| compound | symmetry | system | theory | remark | result |
|---|---|---|---|---|---|
| Ti(CH3) adsorbed on Al-terminated Al3Ti(110) | - | - | r2SCAN+rVV10//rev-vdW-DF2 | the same calculation in rev-vdW-DF2 missed its lab check | E_f [reference phases: Ti(s), CH4(g), H2(g)] 0.48 eV |
| alpha-quartz SiO2 | P3221 | Ga on Si's site next to P on Si's site, charge 0, C1 symmetry, atom: the defect's P, with 4 O as neighbours | r2SCAN | - | Einstein frequency along the stiffest axis (all other atoms fixed) 830 cm-1; ν̃_E (intermediate-stiffness axis, all other atoms fixed) 728 cm-1; single-atom vibrational frequency in the softest direction with all other atoms frozen 723 cm-1 |
| one Mo atom adsorbed on W(110) containing 25 at.% Mo in the topmost layer | - | - | RPBE | the same calculation in r2SCAN+rVV10 missed its lab check on metal adatoms; the added element's arrangement is assumed | adatom adsorption energy, E_ads = E(slab+atom) − E(slab) − E(atom) -5.028 eV |
| CO adsorbate on hydroxylated hexagonal wurtzite ZnO(10-10) with surface densities of 3.0 nm⁻² terminal OH, 3.0 nm⁻² bridging OH and 3.0 nm⁻² H2O | - | not dissociated, surface concentration 0.75E14 cm-2 | ωB97M-V//r2SCAN+rVV10 | not checked against measurements; at best metastable, as a reacted form is lower in r2SCAN+rVV10 | E_ads (negative for stable adsorption) -0.21 eV |
| ordered Hf0.5Zr0.5O2 | Pc | point defect Mg_Hf, polar orthorhombic phase, Hf and Zr in alternate (001) planes, charge -1, spin 1/2, about C1 symmetry, nucleus: O with 2 Hf at 2.03 to 2.21 Å and 1 Zr at 2.17 Å, 2.6 Å from the atom with the most spin | HSE06 | - | ¹⁷O isotropic hyperfine coupling constant -13.6 MHz; axial component of the ¹⁷O hyperfine tensor, (A∥ − A_iso)/2 -12.1 MHz; ¹⁷O quadrupole coupling constant 1.91 MHz; quadrupolar asymmetry parameter ηQ 0.66; net unpaired spin inside the atomic Voronoi polyhedron 0.068 electrons; site-projected net spin of s character (PAW sphere) 0.002 electrons |
| free pair of neutral boron and rhenium atoms | - | lowest-lying state found, measured from the free-atom dissociation limit | scalar-relativistic PBE0 | not checked against measurements | V(r = 0.2 Å) 5996.2 eV; V(r = 0.25 Å) 3650.6 eV; V(r = 0.3 Å) 2383.8 eV; V(r = 0.35 Å) 1617.2 eV; V(r = 0.4 Å) 1124.1 eV; V(r = 0.45 Å) 800.0 eV |
| Pca2₁ HfO2 with an uncompensated oxygen-vacancy concentration of 3.12% of the O sublattice | - | Hf32O62 cell at zero stress, most favorable ferroelectric switching path found without constraints in 32 formula units | r2SCAN | not checked against measurements; may be too low; a path that begins at a vacancy wasn't tried | barrier height for polarization switching 64.8 meV per formula unit |
| CoSi2 (cobalt silicide) | - | close-packed step with a triangular microfacet (type B) between (111) terraces, C1 (fluorite) structure, non-reconstructed stepped (110) surface, whole Si-Co-Si sandwich outermost, one-layer steps between 4.3 Å terraces, energetically second most favourable edge in PBEsol halfway between the chemical potential limits, edge coordination down to 3 at Si, surplus of 1 Si per step period over crystal and terraces | r2SCAN+rVV10 on rescaled PBEsol geometries | this method missed its lab check | ledge energy per edge period with μ at the mean of its pure-element bounds 1508 meV; step energy per unit length at chemical potentials midway between the pure-element limits 401.9 meV/Å; step formation energy per period in the Co-rich limit (μ_Co of pure Co) 1832 meV; step formation energy per period in the Si-rich limit (μ_Si of pure Si) 1184 meV |